DFT results

formula	space group	case	method	remark	result
ZrC (zirconium carbide)	#225	Sb at an interstitial site (Sb_i)	RPBE on r2SCAN geometries	not checked against measurements; it pushes an atom of C off its site	dissolution energy of Sb, referenced to bulk Sb 8.02 eV
hydroxylated α-Al2O3(0001), with 15.3 bridging OH per nm²	-	band of the O-H stretch of hydrogen-bonded OH bonded to two Al (2 modes per cell) at the reacting site before the step O-H* + (O)2MoF4* → (O)3MoF3* + HF (earlier: MoF6 binds at O-H and loses F as HF, then the grafted group loses F as HF to another O-H), 1.4 nm² cell	PBEsol	not checked against measurements; rough, from few k-points	infrared intensity per cell, sum of the two in-plane polarizations 1000 km/mol
4H-silicon carbide	-	Ir dopant on a Si site (IrSi), 4H polytype, charge 0, spin 1/2, on the hexagonal site of Si, about Cs symmetry, nucleus: C with 3 Si at 1.84 to 1.86 Å and 1 Ir at 2.05 Å, 2.05 Å from the atom with the most spin	DD-PBE0 on HSE06 geometries	-	¹³C isotropic hyperfine parameter a_iso 25.0 MHz; ¹³C anisotropic hyperfine parameter b (A∥ = a + 2b) 11.8 MHz; net spin within the atom's Voronoi cell 0.132 electrons
antipolar orthorhombic (Pbca) Hf0.25Zr0.75O2 doped with 6.25 cat.% Gd, charge-compensated by oxygen vacancies on 1.56% of the O sites	-	unstressed, disorder represented by a single Zr23Hf7Gd2O63 quasirandom cell	r2SCAN+rVV10	not checked against measurements	pseudocubic short-axis length 5.042 angstrom; intermediate pseudocubic lattice parameter 5.107 angstrom; pseudocubic long-axis length 5.268 angstrom
anion-substituted WZ GaN ([P] = 8.33% of anions)	-	Ga48P4N44 cell at its equilibrium lattice parameters	PBEsol	not checked against measurements	longitudinal acoustic velocity along c (open circuit) 7.78 km s⁻¹
product complex of the gas-phase ligand exchange MoCp2Cl2 + Si2H6 → MoHCp2Cl + SiH3SiH2Cl	-	spin multiplicity 1	PW6B95-D3(BJ)//ωB97X-D3(BJ)	not checked against measurements	relative enthalpy ΔH at 298 K (isolated reactants taken as zero) -68.3 kJ/mol
C on Ga's site with added H near the interface of Al2O3 on cation-terminated In0.5Ga0.5As(001)	-	2.9 Å into the In0.5Ga0.5As from interface 1, the upper cation-terminated (001) face of In0.5Ga0.5As against Al2O3	r²SCAN	one site in one model; includes a wider rearrangement of the stack; not checked against measurements	binding energy of H relative to a free H atom (positive if bound), charge state +1 before and after binding 2.71 eV
InGaZnO4 (IGZO)	#10	Mg-N pair (MgZn–NO), with an ordered cation distribution, O site with local environment 2 Ga + 2 Zn, mean neighbour distance 1.99 Å, net spin moment 2 μB when the charge is +3 and 1 μB when it is +2, in a metastable geometry when it is +3	HISS	one charge is never the lowest (negative U); the pair isn't bound at some charges	generalized coordinate change ΔQ, charge states +3/+2 3.43 amu^½ Å; maximum ionic displacement between the +3 and +2 charge states 0.19 angstrom
amorphous SiO2 with 4.1 F atoms/nm²	-	Mo atom (in C8H24MoN4; bonded to 4 N, and to 2 O of the surface) of reacted Mo(NMe2)4 (inserted into a surface Si-O bond), adsorption density 0.69 nm⁻²	r2SCAN+rVV10	one small patch, and a learned potential made the glass; the surface is metastable, as it has a lower form; other products may be lower	minimum Mo–N bond length 1.93 angstrom; longest Mo-N bond distance 2.45 angstrom; length of the shortest bond from molybdenum to surface oxygen 2.14 angstrom; maximum bond length r_max(Mo–O_surf) 2.57 angstrom; height relative to the topmost heavy atom of the surface before adsorption 0.3 angstrom
Si0.5Ge0.5(100) with OH and H coadsorbed at the Si and Ge sites, respectively, of every dimer, on alternate sides of the row	-	Ru atom (bonded to 4 O) of intact adsorbed RuO4, adsorption density 0.82 nm⁻²	HSE06 ΔSCF on r2SCAN+rVV10 geometries	its lab check passed, but had no case like this; one random arrangement of the alloy; its calibration, in a metal, may not carry over; at best metastable, as a reacted form is lower; a bond of the surface opens; less sure, as electrons probably drifted into a level that the hole pulls down; functionals disagree widely; less sure for a transition metal in a compound	Ru 3d5/2 core-level binding energy (CLBE, from the surface's pre-adsorption vacuum level, aligned to one measured peak) 289.12 eV
monoclinic HfO2	P21/c	Sr on Hf's site next to a vacancy of O, on the O site with 3 Hf neighbours at a mean 2.08 Å, net spin 0 μB at charge +2 and 1 μB at charge +1, in a metastable form at charge +1	r²SCAN	one charge is never the lowest (negative U); the host also self-traps holes; such energies were too low in their lab check	vertical emission energy for radiative capture of a hole by the defect in charge state +1 1.82 eV; vertical valence-band-to-defect transition energy, initial charge +2 4.12 eV
inward diffusion of O at the Al/Ir-terminated IrAl(110) surface	-	the most weakly bound atom of an adsorbed layer of 5.9 O atoms/nm² (3 per cell), with the others left on the surface, from its most stable site on the surface to that up to 2.15 Å deep	r2SCAN+rVV10 on rescaled rev-vdW-DF2 geometries	not checked against measurements; the saddle leads to a state with another adatom moved	overall ΔE‡ (no ZPE correction) 2.90 eV
rutile TiO2	P42/mnm	Ga on Ti's site, net spin 2 μB at charge +1 and 1 μB at charge 0	DD-r2SCAN	depends on the cell's size; such values missed their lab check	vertical transition energy for radiative electron capture, initial charge state +1 1.75 eV
amorphous gallium-zinc oxide (1:2 Ga:Zn)	-	Ga atom (bonded to 4 O; 3.00 Å from the defect) at an O vacancy (charge 0; the missing O was bonded to 1 Ga and 3 Zn; nearest metals Zn at 1.7 Å, Zn at 1.8 Å, Zn at 1.9 Å, Ga at 3.0 Å and Zn at 3.2 Å)	r²SCAN	such values missed their lab check; a learned potential made the glass; includes a lasting rearrangement of the glass	⁷¹Ga QCC (C_Q) 18.4 MHz; EFG asymmetry parameter η 0.65
bare Cu(100)	-	C atom (bonded to 3 H and C; one of 2 alike) of intact adsorbed iPrOH, coverage 0.99 per nm²	RPBE ΔSCF on r2SCAN+rVV10 geometries	not checked against measurements; the hole is probably overscreened in this small cell	core-level C 1s binding-energy shift (relative to C bonded to 3 H and C in gaseous iPrOH, a mean over 2 such atoms, after adding the adsorbate-free surface's work function) -0.58 eV
the aqueous oxidation of the Ge-Si bond of GeH(OH)2-SiH3 (a cluster model of SiGe) by H2O2 with NH3	-	3 further explicit waters, etchant at 1 mol/L, its parts already together, multistep oxidation	PBE0-D3(BJ)/SMD//B3LYP-D4	this method missed its lab check; the change with temperature is unreliable; ωB97M-V's barriers for Ge and SiGe are far above those from measured etch rates	log10 of the per-bond transition state theory rate in s⁻¹ at 80 °C with 1 M preformed etchant complex 4.0